| Crystal | Symmetry | System | Theory | Calculated band gap [eV] |
|---|---|---|---|---|
| YSH | P-6m2, #187 | biaxially strained by +1.6% in the (11-20) plane | DFT-r2SCAN | 2.31 |